Crystal  Space group  System  Theory  Work function [eV]
TiIn2  Cmmm  (100) surface, 6.3 Å film  r²SCAN+SOC  4.16
Zr2Pd2Au  Cmcm  (001) surface, 9.7 Å film  DFT (PBEsol)  4.09
Au3SnSb2  I4/mmm  (100) surface, 6.0 Å film  r²SCAN+SOC  4.61
Pd2 Ti1  I4/mmm  (001) facet, film 8.6 angstroms in thickness  DFT (PBEsol)  4.77